| crystal | symmetry | theory | remark | result |
|---|---|---|---|---|
| orthorhombic Ba2SiO4 | - | r²SCAN | - | Wulff shape elongation 1.024; flatness of the crystal's equilibrium form 1.16; surface area fraction of the dominant form on the equilibrium crystal shape 24 %; mean surface energy of the equilibrium morphology 0.79 J m⁻²; 5 nm particle formation energy -3.163 eV atom⁻¹; sphericity of the equilibrium crystal shape 0.94 |
| ScZr2Si2 | P4/mbm, no. 127 | r²SCAN | - | Wulff shape elongation 1.05; flatness of the crystal's equilibrium form 1; surface area fraction of the dominant form on the equilibrium crystal shape 37 %; mean surface energy of the equilibrium morphology 1.84 J m⁻²; 5 nm particle formation energy -0.606 eV atom⁻¹; sphericity of the equilibrium crystal shape 0.96 |
| Bi2AsS2 | C2/m | r2SCAN+D4 | - | Wulff shape elongation 1.02; flatness of the crystal's equilibrium form 1.79; surface area fraction of the dominant form on the equilibrium crystal shape 40 %; mean surface energy of the equilibrium morphology 0.45 J m⁻²; 5 nm particle formation energy -0.196 eV atom⁻¹; sphericity of the equilibrium crystal shape 0.86 |
| CaLaPt2 | Amm2, no. 38 | r²SCAN | - | Wulff shape elongation 1.07; flatness of the crystal's equilibrium form 1.05; surface area fraction of the dominant form on the equilibrium crystal shape 62 %; mean surface energy of the equilibrium morphology 0.827 J m⁻²; 5 nm particle formation energy -0.980 eV atom⁻¹; sphericity of the equilibrium crystal shape 0.88 |
| V5Ga2C3 | R-3m, no. 166 | r²SCAN | - | Wulff shape elongation 1.23; flatness of the crystal's equilibrium form 1; surface area fraction of the dominant form on the equilibrium crystal shape 47 %; mean surface energy of the equilibrium morphology 2.23 J m⁻²; 5 nm particle formation energy -0.389 eV atom⁻¹; sphericity of the equilibrium crystal shape 0.90 |
| Cd4MnTeSe4 | I-4, no. 82 | r2SCAN+rVV10 | - | Wulff shape elongation 1.04; flatness of the crystal's equilibrium form 1; surface area fraction of the dominant form on the equilibrium crystal shape 63 %; mean surface energy of the equilibrium morphology 0.48 J m⁻²; 5 nm particle formation energy -0.596 eV atom⁻¹; sphericity of the equilibrium crystal shape 0.92 |
| NaLiBeF4 | Pnma, no. 62 | r²SCAN | - | Wulff shape elongation 1.09; flatness of the crystal's equilibrium form 1.11; surface area fraction of the dominant form on the equilibrium crystal shape 39 %; mean surface energy of the equilibrium morphology 0.49 J m⁻²; 5 nm particle formation energy -3.251 eV atom⁻¹; sphericity of the equilibrium crystal shape 0.919 |
| Sc4Bi3Te | Cmmm, no. 65 | r2SCAN+rVV10 | - | Wulff shape elongation 1.06; flatness of the crystal's equilibrium form 1; mean surface energy of the equilibrium morphology 0.62 J m⁻²; 5 nm particle formation energy -0.832 eV atom⁻¹; sphericity of the equilibrium crystal shape 0.81 |
| Na2ZnP2O7 | P21/c, no. 14 | r²SCAN | with most of the surface rearranged | Wulff shape elongation 1.56; flatness of the crystal's equilibrium form 1.06; surface area fraction of the dominant form on the equilibrium crystal shape 52 %; mean surface energy of the equilibrium morphology 0.492 J m⁻²; 5 nm particle formation energy -2.257 eV atom⁻¹; sphericity of the equilibrium crystal shape 0.88 |
| Ba3Pt2O7 | Cc | r2SCAN+rVV10 | - | Wulff shape elongation 1.24; flatness of the crystal's equilibrium form 1.175; surface area fraction of the dominant form on the equilibrium crystal shape 41 %; mean surface energy of the equilibrium morphology 0.94 J m⁻²; 5 nm particle formation energy -1.780 eV atom⁻¹; sphericity of the equilibrium crystal shape 0.92 |
| Bi6TeO12 | R-3 | r2SCAN+rVV10 | - | Wulff shape elongation 1.85; flatness of the crystal's equilibrium form 1; surface area fraction of the dominant form on the equilibrium crystal shape 66 %; mean surface energy of the equilibrium morphology 0.53 J m⁻²; 5 nm particle formation energy -1.271 eV atom⁻¹; sphericity of the equilibrium crystal shape 0.868 |
| SrPd3Cu2 | P6/mmm, no. 191 | r²SCAN | - | Wulff shape elongation 1.15; flatness of the crystal's equilibrium form 1; surface area fraction of the dominant form on the equilibrium crystal shape 26 %; mean surface energy of the equilibrium morphology 1.37 J m⁻²; 5 nm particle formation energy -0.208 eV atom⁻¹; sphericity of the equilibrium crystal shape 0.98 |
| LiIrSn2 | Cmcm | r²SCAN | - | Wulff shape elongation 1.05; flatness of the crystal's equilibrium form 1.46; surface area fraction of the dominant form on the equilibrium crystal shape 27.1 %; mean surface energy of the equilibrium morphology 0.83 J m⁻²; 5 nm particle formation energy -0.210 eV atom⁻¹; sphericity of the equilibrium crystal shape 0.92 |
| Ca4Se3 | R-3m, no. 166 | r²SCAN | - | Wulff shape elongation 1.01; flatness of the crystal's equilibrium form 1; mean surface energy of the equilibrium morphology 0.44 J m⁻²; 5 nm particle formation energy -1.829 eV atom⁻¹ |
| C40 VSi2 | P6422 | r2SCAN+rVV10 | - | Wulff shape elongation 1.06; flatness of the crystal's equilibrium form 1; surface area fraction of the dominant form on the equilibrium crystal shape 46 %; mean surface energy of the equilibrium morphology 2.38 J m⁻²; 5 nm particle formation energy -0.263 eV atom⁻¹; sphericity of the equilibrium crystal shape 0.96 |
| NiOsO4 | Cmmm, no. 65 | r²SCAN | with most of the surface rearranged | Wulff shape elongation 1.3; flatness of the crystal's equilibrium form 1.21; surface area fraction of the dominant form on the equilibrium crystal shape 51 %; mean surface energy of the equilibrium morphology 0.915 J m⁻²; 5 nm particle formation energy -1.089 eV atom⁻¹; sphericity of the equilibrium crystal shape 0.88 |